Computed values

Within ωB97M-V/SMD//B3LYP-D4 with no outer waters and a literature proton hydration energy, the conversion of aqueous [Ce(C2H3O2)(H2O)7]²⁺ to [Ce(C2H3O2)(OH)(H2O)5]⁺ and H⁺ accompanied by loss of one H2O (ligand, in any protonation state: acetate) (remark: this method missed its lab check; the method's mean absolute error on like measurements is 4.1 log units) is found to have a pKa at 25 °C of 7.9 and a standard Gibbs energy of reaction at 25 °C of 45.0 kJ/mol.
the acid dissociation [Zn(OH)2(H2O)3] ⇌ [Zn(OH)3(H2O)]⁻ + H2O + H⁺ in aqueous solution was studied in LC-ωPBE-D3(BJ)/SMD//B3LYP-D4 with no outer waters and a literature proton hydration energy (remark: the same calculation in ωB97M-V/SMD missed its lab check; the method's mean absolute error on like measurements is 4.1 log units), where its pKa at 25 °C equals 10.3.
the reaction [Si(C2H3O2)(OH)3] + H2O ⇌ [Si(C2H3O2)(OH)4]⁻ + H⁺ in aqueous solution (ligand, in any protonation state: acetate) was studied in PBE0-D3(BJ)/SMD//B3LYP-D4 with no outer waters and a literature proton hydration energy (remark: the same calculation in ωB97M-V/SMD missed its lab check; the method's mean absolute error on like measurements is 4.1 log units), where its pKa at 25 °C equals 10.3.
the aqueous equilibrium C3H5O3⁻ ⇌ C3H4O3²⁻ + H⁺ (ligand, in any protonation state: L-lactate) was studied in ωB97M-V/SMD//B3LYP-D4 with 12 explicit outer waters plus a DLPNO-CCSD(T) correction found without them (remark: the method's mean absolute error on like measurements is 1.0 log units), where its pKa at 25 °C equals 17.0.
Within PBE0-D3(BJ)/SMD//B3LYP-D4 with no outer waters and a literature proton hydration energy, C2H7O7P2⁻ = C2H6O7P2²⁻ + H⁺ in water (ligand, in any protonation state: 1-hydroxyethane-1,1-diphosphonate) (remark: the same calculation in ωB97M-V/SMD missed its lab check; the method's mean absolute error on like measurements is 3.8 log units) is found to have a pKa at 25 °C of 8.4.
Within ωB97M-V/SMD//B3LYP-D4 with no outer waters and a literature proton hydration energy, the acid dissociation [WO(C4H4O6)(OH)2(H2O)] ⇌ [WO2(C4H4O6)(OH)]⁻ + H2O + H⁺ in aqueous solution (ligand, in any protonation state: L-tartrate) (remark: this method missed its lab check; the method's mean absolute error on like measurements is 4.1 log units) is found to have a pKa at 25 °C of -3.1 and a standard Gibbs energy of reaction at 25 °C of -17.8 kJ/mol.
Within PBE0-D3(BJ)/SMD//B3LYP-D4 with 12 explicit outer waters, the deprotonation of aqueous [Ru(C2H8N2)(H2O)4]³⁺ to give [Ru(C2H8N2)(OH)(H2O)3]²⁺ and H⁺ (ligand, in any protonation state: ethylenediamine) (remark: the same calculation in ωB97M-V/SMD missed its lab check; the method's mean absolute error on like measurements is 2.2 log units) is found to have a pKa at 25 °C of -0.5.
the conversion of aqueous [Ce(C5H7O2)(H2O)7]²⁺ to [Ce(C5H7O2)(OH)(H2O)5]⁺ and H⁺ accompanied by loss of one H2O (ligand, in any protonation state: acetylacetonate) was studied in r²SCAN-D4/SMD//B3LYP-D4 with no outer waters and a literature proton hydration energy (remark: the same calculation in ωB97M-V/SMD missed its lab check; the method's mean absolute error on like measurements is 4.0 log units; Ce's f orbital was held fixed, which can move it by several kJ/mol), where its pKa at 25 °C equals 11.5.
the acid dissociation C3H5N2⁺ ⇌ C3H4N2 + H⁺ in water (ligand, in any protonation state: pyrazole) was studied in PBE0-D3(BJ)/SMD//B3LYP-D4 with 12 explicit outer waters (remark: the method's mean absolute error on like measurements is 1.6 log units; a structure keeps a stray imaginary mode), where its pKa at 25 °C equals 1.9.
the ionization of [Si(H3SiO4)2(OH)2] in water to its conjugate base [Si(H2SiO4)(H3SiO4)(OH)2]⁻ and H⁺ (ligand, in any protonation state: silicate) was studied in ωB97M-V/SMD//B3LYP-D4 with 12 explicit outer waters (remark: this method missed its lab check; the method's mean absolute error on like measurements is 1.6 log units), where its pKa at 25 °C equals 4.6 and its standard Gibbs energy of reaction at 25 °C equals 26.2 kJ/mol.
Within LC-ωPBE-D3(BJ)/SMD//B3LYP-D4 with no outer waters and a literature proton hydration energy, the aqueous equilibrium [WO2(C2H4NO2)(OH)(H2O)] ⇌ [WO2(C2H4NO2)(OH)2]⁻ + H⁺ (ligand, in any protonation state: glycinate) (remark: the same calculation in ωB97M-V/SMD missed its lab check; the method's mean absolute error on like measurements is 4.1 log units) is found to have a pKa at 25 °C of 2.9.
the aqueous equilibrium [Cd(H2PO4)(H2O)5]⁺ ⇌ [Cd(HPO4)(H2O)5] + H⁺ (ligand, in any protonation state: phosphate) was studied in ωB97M-V/SMD//B3LYP-D4 with 12 explicit outer waters plus a DLPNO-CCSD(T) correction found without them (remark: the same calculation in ωB97M-V/SMD missed its lab check; the method's mean absolute error on like measurements is 1.9 log units), where its pKa at 25 °C equals 5.1.
Within LC-ωPBE-D3(BJ)/SMD//B3LYP-D4 with no outer waters and a literature proton hydration energy, the deprotonation of aqueous [Ru(C3H4N2)(H2O)5]³⁺ to give [Ru(C3H4N2)(OH)(H2O)4]²⁺ and H⁺ (ligand, in any protonation state: imidazole) (remark: the same calculation in ωB97M-V/SMD missed its lab check; the method's mean absolute error on like measurements is 4.1 log units) is found to have a pKa at 25 °C of -3.8.
Within r²SCAN-D4/SMD//B3LYP-D4 with no outer waters and a literature proton hydration energy, the ionization of the monoanion [Ge(C2O4)(OH)3(H2O)]⁻ to the dianion [Ge(C2O4)(OH)4]²⁻ and H⁺ in aqueous media (ligand, in any protonation state: oxalate) (remark: the same calculation in ωB97M-V/SMD missed its lab check; the method's mean absolute error on like measurements is 4.0 log units) is found to have a pKa at 25 °C of 6.9.
the ionization of [Hf(H3SiO4)(OH)3(H2O)2] in water to its conjugate base [Hf(H3SiO4)(OH)4(H2O)]⁻ and H⁺ (ligand, in any protonation state: silicate) was studied in ωB97M-V/SMD//B3LYP-D4 with 12 explicit outer waters plus a DLPNO-CCSD(T) correction found without them (remark: the same calculation in ωB97M-V/SMD missed its lab check; the method's mean absolute error on like measurements is 1.9 log units), where its pKa at 25 °C equals 5.8.
Within r²SCAN-D4/SMD//B3LYP-D4 with no outer waters and a literature proton hydration energy, the aqueous equilibrium [Ru(NH3)2(H2O)4]³⁺ ⇌ [Ru(NH3)2(OH)(H2O)3]²⁺ + H⁺ (remark: the same calculation in ωB97M-V/SMD missed its lab check; the method's mean absolute error on like measurements is 4.0 log units) is found to have a pKa at 25 °C of -5.7.
Within PBE0-D3(BJ)/SMD//B3LYP-D4 with 12 explicit outer waters, the ionization of [Pd(C3H4N2)(H2O)3]²⁺ in water to H⁺ and the conjugate base [Pd(C3H4N2)(OH)(H2O)2]⁺ (ligand, in any protonation state: pyrazole) (remark: the same calculation in ωB97M-V/SMD missed its lab check; the method's mean absolute error on like measurements is 2.2 log units) is found to have a pKa at 25 °C of 1.4.
the aqueous equilibrium [PO3(OH)]²⁻ ⇌ [PO4]³⁻ + H⁺ was studied in LC-ωPBE-D3(BJ)/SMD//B3LYP-D4 with no outer waters and a literature proton hydration energy (remark: the same calculation in ωB97M-V/SMD missed its lab check; the method's mean absolute error on like measurements is 4.1 log units), where its pKa at 25 °C equals 23.7.
the deprotonation of aqueous [Fe(C3H4N2)(H2O)5]³⁺ to give [Fe(C3H4N2)(OH)(H2O)4]²⁺ and H⁺ (ligand, in any protonation state: imidazole) was studied in r²SCAN-D4/SMD//B3LYP-D4 with 12 explicit outer waters (remark: the same calculation in ωB97M-V/SMD missed its lab check; the method's mean absolute error on like measurements is 2.6 log units; a structure keeps a stray imaginary mode), where its pKa at 25 °C equals -0.4.
Within r²SCAN-D4/SMD//B3LYP-D4 with no outer waters and a literature proton hydration energy, the ionization of [Pd(NH3)3(H2O)]²⁺ in water to H⁺ and the conjugate base [Pd(NH3)3(OH)]⁺ (remark: the same calculation in ωB97M-V/SMD missed its lab check; the method's mean absolute error on like measurements is 4.0 log units) is found to have a pKa at 25 °C of 5.1.
Within r²SCAN-D4/SMD//B3LYP-D4 with no outer waters and a literature proton hydration energy, the solution-phase equilibrium [Cu(C2H4NO2)(H2O)4]⁺ ⇄ [Cu(C2H4NO2)(OH)(H2O)2] + H⁺ + H2O (solvent: water) (ligand, in any protonation state: glycinate) (remark: the same calculation in ωB97M-V/SMD missed its lab check; the method's mean absolute error on like measurements is 4.0 log units) is found to have a pKa at 25 °C of 6.5.
the ionization of [Sb(H3SiO4)(OH)2(H2O)] in water to its conjugate base [Sb(H2SiO4)(OH)2(H2O)]⁻ and H⁺ (ligand, in any protonation state: silicate) was studied in ωB97M-V/C-PCM//B3LYP-D4 with no outer waters and a literature proton hydration energy (remark: the same calculation in ωB97M-V/SMD missed its lab check), where its pKa at 25 °C equals 12.1.
the ionization of the monoanion [VO2Cl(OH)]⁻ to the dianion [VO3Cl]²⁻ and H⁺ in aqueous media was studied in r²SCAN-D4/SMD//B3LYP-D4 with no outer waters and a literature proton hydration energy (remark: the same calculation in ωB97M-V/SMD missed its lab check; the method's mean absolute error on like measurements is 4.0 log units), where its pKa at 25 °C equals 12.1.
Within PBE0-D3(BJ)/SMD//B3LYP-D4 with 12 explicit outer waters, the deprotonation of aqueous [Au(NH3)(H2O)3]³⁺ to give [Au(NH3)(OH)(H2O)2]²⁺ and H⁺ (remark: the same calculation in ωB97M-V/SMD missed its lab check; the method's mean absolute error on like measurements is 2.2 log units) is found to have a pKa at 25 °C of -2.6.
the deprotonation of aqueous [Ga(C2H8N2)(H2O)4]³⁺ to give [Ga(C2H8N2)(OH)(H2O)3]²⁺ and H⁺ (ligand, in any protonation state: ethylenediamine) was studied in PBE0-D3(BJ)/SMD//B3LYP-D4 with 12 explicit outer waters (remark: the same calculation in ωB97M-V/SMD missed its lab check; the method's mean absolute error on like measurements is 2.2 log units), where its pKa at 25 °C equals 3.3.
the aqueous equilibrium [CdF3(H2O)2]⁻ ⇌ [CdF3(OH)]²⁻ + H2O + H⁺ was studied in ωB97M-V/C-PCM//B3LYP-D4 with no outer waters and a literature proton hydration energy (remark: the same calculation in ωB97M-V/SMD missed its lab check), where its pKa at 25 °C equals 13.8.
Within r²SCAN-D4/SMD//B3LYP-D4 with no outer waters and a literature proton hydration energy, the aqueous-phase conversion of [PtCl(H2O)3]⁺ to [PtCl(OH)(H2O)2] with release of H⁺ (remark: the same calculation in ωB97M-V/SMD missed its lab check; the method's mean absolute error on like measurements is 4.0 log units) is found to have a pKa at 25 °C of -0.5.
Within PBE0-D3(BJ)/SMD//B3LYP-D4 with 12 explicit outer waters, the solution-phase equilibrium [Ag(C3H4N2)(H2O)2]⁺ ⇄ [Ag(C3H4N2)(OH)] + H⁺ + H2O (solvent: water) (ligand, in any protonation state: imidazole) (remark: the same calculation in ωB97M-V/SMD missed its lab check; the method's mean absolute error on like measurements is 2.2 log units) is found to have a pKa at 25 °C of 8.9.
Within ωB97M-V/C-PCM//B3LYP-D4 with no outer waters and a literature proton hydration energy, the ionization of the monoanion [MoO2(O2)(OH)]⁻ to the dianion [MoO3(O2)]²⁻ and H⁺ in aqueous media (ligand, in any protonation state: peroxide) (remark: the same calculation in ωB97M-V/SMD missed its lab check) is found to have a pKa at 25 °C of 15.0.
Within LC-ωPBE-D3(BJ)/SMD//B3LYP-D4 with no outer waters and a literature proton hydration energy, the ionization of the monoanion [WO2(O2)(OH)]⁻ to the dianion [WO3(O2)]²⁻ and H⁺ in aqueous media (ligand, in any protonation state: peroxide) (remark: the same calculation in ωB97M-V/SMD missed its lab check; the method's mean absolute error on like measurements is 4.1 log units) is found to have a pKa at 25 °C of 12.7.
the aqueous-phase conversion of [Ru(C2O4)(H2O)4]⁺ to [Ru(C2O4)(OH)(H2O)3] with release of H⁺ (ligand, in any protonation state: oxalate) was studied in ωB97M-V/SMD//B3LYP-D4 with no outer waters and a literature proton hydration energy (remark: this method missed its lab check; the method's mean absolute error on like measurements is 4.1 log units), where its pKa at 25 °C equals -1.9 and its standard Gibbs energy of reaction at 25 °C equals -11.0 kJ/mol.
the aqueous equilibrium [Cu(OH)3(H2O)]⁻ ⇌ [Cu(OH)4]²⁻ + H⁺ was studied in ωB97M-V/SMD//B3LYP-D4 with no outer waters and a literature proton hydration energy (remark: this method missed its lab check; the method's mean absolute error on like measurements is 4.1 log units), where its pKa at 25 °C equals 15.3 and its standard Gibbs energy of reaction at 25 °C equals 87.3 kJ/mol.